First-principles data

At the WC level, YBiMo2N6 in C2/c (remark: doubtful: it includes the strain energy of another functional's geometry) shows a mixing energy relative to YMoN$_3$ and BiMoN$_3$ in the C2/c structure of -10.47 meV/atom.
According to WC, Y3BiMo4N12 in C2 (remark: doubtful: it includes the strain energy of another functional's geometry) has a mixing energy relative to YMoN$_3$ and BiMoN$_3$ in the C2/c structure of 7.495 meV/atom.